Simulation summary

h-boron nitride, nearest-neighbor B_N–C_N pair, at the measured lattice, charge +3, atom: B with 1 C at 1.54 Å, 2 N at 1.54 to 1.57 Å and 1 B at 1.93 Å, part of the defect; PBEsol ΔSCF on r²SCAN geometries (remark: such values missed their lab check, which had only other elements); B 1s core-level shift relative to the perfect crystal 3.98 eV